{"compound": "hydroxylated monoclinic HfO2(-111), with 2.3 terminal OH and 2.3 bridging OH per nm²", "system": "surface Hf atom (bonded to 6 O, and to Cl of the adsorbate; 1.9 Å below the adsorbate-free surface's top heavy atom; one of 2 alike) beside intact adsorbed WCl6, coverage 0.76 per nm²", "method": "HSE06 ΔSCF on r²SCAN+rVV10 geometries", "remark": "its lab check passed, but had no case like this; its calibration, in a metal, may not carry over; at best metastable, as a reacted form is lower; a bond of the surface opens; less sure for a transition metal in a compound", "Hf 4f7/2 core-level binding energy (CLBE, from the surface's pre-adsorption vacuum level, aligned to one measured peak) [eV]": 21.43}